Calculated properties

| Formula | Space group | Case | Theory | Remark | Result |
|---|---|---|---|---|---|
| amorphous InGaZnO4 of low density (5.53 g/cm³) | - | In atom (bonded to 5 O; 3.37 Å from the defect) at an O vacancy holding one H (charge +1; as H on metal; the missing O was bonded to 1 In and 2 Ga; nearest metals Ga at 1.8 Å, Ga at 1.8 Å, In at 2.2 Å, Zn at 3.4 Å and In at 3.4 Å) | r2SCAN | such values missed their lab check, which had only other elements; a learned potential made the glass | ¹¹⁵In quadrupolar coupling constant C_Q 288 MHz; EFG asymmetry parameter η 0.74 |
| elementary step *RhCl₃ + *BH₂ → *RhCl₂ + *BH₂Cl on the Rh(111) surface | - | - | optB88-vdW//rev-vdW-DF2 | this method puts whole depositions too far uphill | reaction energy with each species adsorbed separately 0.15 eV |
| the reaction TiCl4* + H* → TiCl3* + HCl* on Si-terminated TiSi(210) (axes b < c < a) | - | - | rev-vdW-DF2 | this method missed its lab check | E$_{act}$ vs. separately adsorbed reactants 1.43 eV |
| α-Al2O3 | R-3c | Zr on Al's site next to interstitial H, charge 0, C3 symmetry | PBEsol at r²SCAN's lattice | - | H–Zr bond length at the defect 1.737 angstrom |